{"compound": "one adsorbed Ir atom on an Pt(100) substrate", "method": "r2SCAN+rVV10", "remark": "functionals disagree on its spin", "adatom–Pt bond length (shortest) at the most stable site [Å]": 2.52, "adatom height at the lowest-energy site, relative to the outermost atom of the clean surface [Å]": 1.52, "atoms-in-molecules (AIM) charge at the lowest-energy site [e]": 0.14, "Hirshfeld spin moment (absolute value) of the adsorbed atom at its global-minimum adsorption site [Bohr magnetons]": 1.50}